Formula & Symmetry & System & Theory & Remark & Result \\
\hline
gas-phase dissociative ionization e⁻ + Sb(NMe2) → Sb + NMe2⁺ (rearranged) + 2 e⁻ & - & - & PBE0-D3(BJ)//ωB97X-D3(BJ) & not checked against measurements; a ground state's spin is unsure & thermochemical onset at 0 K 7.75 eV \\
gaseous Mn(OH)(Me-amd)⁻ & - & quintet, anion of: (N,N'-dimethylacetamidinato)(hydroxo)manganese & ωB97X-D3(BJ) & - & Hirshfeld charge on Mn -0.05 e; sum of Hirshfeld atomic charges over the OH ligand -0.42 e; q$_{Hirsh}$(N,N'-dimethylacetamidinate) -0.52 e; Hirshfeld spin density on Mn 3.99; Hirshfeld ρ$_s$(OH ligand) 0.03; Hirshfeld spin population on the N,N'-dimethylacetamidinato ligand -0.01 \\
pristine Rh(111) slab & - & band of the rock of CH3 bonded to C (mixed with the twist of CH2 bonded to C and two Rh; the 3rd highest in wavenumber of 3 such; one mode per cell) at the reacting site before the step Et* + H* → C2H6 (earlier: C2H6 dissociates at a bond to H), 1.0 nm² per periodic cell & r2SCAN+rVV10 & such values missed their lab check in r2SCAN+rVV10 & harmonic wavenumber 877 cm^-1; harmonic band position after H → D exchange 632 cm^-1 \\
wurtzite GaN with 12.5% Li and 25% Si on the cation sublattice & - & zero external stress, single Ga$_{30}$Si$_{12}$Li$_6$N$_{48}$ SQS cell, concerted ferroelectric switching via layered hexagonal geometry & r2SCAN+rVV10 & - & volume per cation at the transition state 20.78 Å^3; saddle-point c/a ratio 1.349; calculated energy band gap (at the transition state) 2.0 eV \\
gaseous VCl3(NHtBu) & - & name: (tert-butylamido)trichlorovanadium & binary-encounter-Bethe (BEB) theory on Hartree-Fock orbitals with an ωB97M-V threshold & not checked against measurements; its ionization threshold is unsure & total electron-impact ionization cross section at 10 eV 0.0865 Å²; total electron-impact ionization cross section at 12 eV 0.350 Å²; total electron-impact ionization cross section at 15 eV 2.44 Å²; total electron-impact ionization cross section at 20 eV 7.54 Å²; total electron-impact ionization cross section at 30 eV 15.1 Å²; total electron-impact ionization cross section at 50 eV 21.8 Å² \\
unsupported w-AlN(0001) film (P6_3mc, 6 cation layers) & - & 2×2 supercell, 3 OH⁻ adsorbed on the positive surface and as many H⁺ on the negative surface per 33 Å² cell & r2SCAN on r2SCAN+rVV10 geometries & not checked against measurements; the bare film is only metastable & energy of reaction of the pristine film with H$_2$O, per charge pair formed on its faces (negative if exothermic) -5.521 eV \\
the gas-phase protolysis HfF3I + HI → HfF2I2 + HF & - & - & r2SCAN-D4//ωB97X-D3(BJ) & the same calculation in ωB97M-V missed its lab check on transition metals' reaction enthalpies & reaction enthalpy ΔH$_r$ (298 K) 43.3 kJ mol⁻¹ \\
dissociative (e,2e) reaction of gas-phase WF$_4$Cl$_2$ leading to neutral WF$_3$Cl$_2$ and the F⁺ ion & - & - & CCSD(T)//ωB97X-D3(BJ) & not checked against measurements; some of this molecule's thresholds have a large triples correction & thermochemical onset at 0 K 21.67 eV \\
amorphous indium gallium zinc oxide with an atomic ratio of In:Ga:Zn = 1:2:1 & - & Ga atom (bonded to 5 O; 3.65 Å from the defect) at an O vacancy (charge +2; the missing O was bonded to 2 Ga and 1 Zn; nearest metals Zn at 2.1 Å, Ga at 2.3 Å, Ga at 2.9 Å, Ga at 3.0 Å and Zn at 3.7 Å) & HSE06 on r2SCAN geometries & such values missed their lab check; a learned potential made the glass & nuclear quadrupole coupling constant C_Q of ⁷¹Ga 13.4 MHz \\
vacancy on the Si site near the interface of SiO$_2$ and relaxed Si$_{0.25}$Ge$_{0.75}$ (001) & - & z = 8.0 Å into Si$_{0.25}$Ge$_{0.75}$, with z = 0 at interface 1, site surrounded by 3 Ge and 1 Si nearest neighbours & HSE06 & one site in one model; includes a wider rearrangement of the stack; the carrier is trapped on other atoms nearby; not converged with the cell's size; this method missed its lab check & effective Hubbard correlation energy U of the defect at charge 0 0.32 eV \\
Co(tmeda)Cl adsorbed on Co/Si-terminated CoSi2(110) & - & tmeda: tetramethylethylenediamine & optB88-vdW//rev-vdW-DF2 & the same calculation in rev-vdW-DF2 missed its lab check; some starts fell apart, so it may be short-lived & formation energy w.r.t. Co(s) + CH$_4$(g) + NH$_3$(g) + HCl(g) + H$_2$(g) 2.94 eV \\
reaction Ru(cymene)(chd)* → Ru(cyclo[CH2CHCHCHCHCH])(cymene)* + H* on Ru(10-15) precovered with 5.9 CO per nm² & - & 1.69 nm² cell, chd: 1,3-cyclohexadiene, cymene: p-cymene & harmonic transition-state theory on optB88-vdW//rev-vdW-DF2 & the same calculation in rev-vdW-DF2 missed its lab check on clean surfaces' barriers; an adsorbate's ring lies on the surface, and has nearly left its metal; the barrier may be too high, as the path starts above the reactants' lowest state; may be too fast, as any rise to the separated fragments isn't counted & 200 °C forward rate constant, log10(k/s⁻¹) 7.0; 300 °C forward rate constant, log10(k/s⁻¹) 8.1; 400 °C forward rate constant, log10(k/s⁻¹) 8.9 \\
pristine Ir(111) slab & - & band of the antisymmetric C-H stretch of CH3 bonded to N (2 modes per cell) at the reacting site before the step NMe2* + H* → HNMe2 (earlier: HNMe2 dissociates at a bond to H), 1.0 nm² per periodic cell & r2SCAN+rVV10 & - & average length of the stretching bonds 1.096 angstrom; Cartesian interatomic force constant along the bond 29.1 eV/Å² \\
amorphous In-Ga-Zn oxide (In:Ga:Zn = 5:1:3) & - & In atom (with a share of the trapped electrons; neighbours O at 2.08, 2.10, 2.14 and 2.25 Å; nearest metal In at 2.84 Å; 4.87 Å from the defect) at interstitial H (charge -1; as a hydroxyl; nearest metals In at 2.5 Å, In at 2.5 Å, Zn at 2.5 Å, In at 2.6 Å and In at 2.7 Å) & HSE06 on r2SCAN geometries & such values missed their lab check, which had only other elements; a learned potential made the glass; it may ionize in a larger cell; metals trap two of the electrons, and in HSE06 such forms are almost never as stable as charge +1; includes a lasting rearrangement of the glass & indium-115 quadrupolar coupling C_Q -98 MHz; asymmetry parameter of the nuclear quadrupole interaction 0.71 \\
(110)-oriented rutile TiO$_2$ with a bare surface & - & etch step NF3(g) → 2 F (each on 1 Ti) + NF (on 1 O), with the surface's Ti-O parted (NF3 breaking its N-F bond), 1.15 nm² slab cell & transition-state theory on RPBE//r2SCAN+rVV10 & not checked against measurements; sensitive to the slab's thickness & log10 of the rate per vacant site in s⁻¹ for barrier crossing from the gas phase, 1 Torr and 25 °C -15.0; log10 of the rate per vacant site in s⁻¹ for barrier crossing from the gas phase, 1 Torr and 250 °C -7.8; log10 of the rate per vacant site in s⁻¹ for barrier crossing from the gas phase, 1 Torr and 600 °C -3.8 \\
PtAl2 & Fm-3m & free-standing 1.88 nm thick (110) film, 9 atomic layers, 300 K, current along [001] & RPBE on rescaled r2SCAN geometries & not checked against measurements & conductance per unit width in the ballistic limit (Fermi energy shifted by -0.2 eV) 18.5 G₀/nm; conductance per unit width in the ballistic limit (Fermi energy shifted by -0.1 eV) 17.9 G₀/nm; conductance per unit width in the ballistic limit (Fermi energy shifted by +0.1 eV) 16.8 G₀/nm; conductance per unit width in the ballistic limit (Fermi energy shifted by +0.2 eV) 16.7 G₀/nm \\